We ran r2SCAN+rVV10 on a near-interface W vacancy in the amorphous HfO2/monolayer WSe2 stack (3.2 Å into the monolayer WSe2 from interface 1, at a site bonded to 6 Se) (remark: one site in one model; shallow levels aren't counted; the carrier is trapped on other atoms nearby; the defect moves or rebonds away from this site; a broken-symmetry spin state) and found that its stable charge with the Fermi level at the VBM of monolayer WSe2 is 2 e and its stable charge with the Fermi level at the CBM of monolayer WSe2 is -4 e.